Calculated properties

Formula & Symmetry & Functional & Remark & Bulk over shear modulus & Longitudinal sound speed [km/s] & Transverse sound speed [km/s] & Mean sound speed [km/s] & Debye temperature [K] & Minimum lattice thermal conductivity [W/(m K)] \\
\hline
Ni$_3$FeS$_4$ & #215 & DFT-r2SCAN & metallic, and in good metals electrons carry most of the heat & 2.08 & 4.50 & 2.44 & 2.72 & 315 & 0.79 \\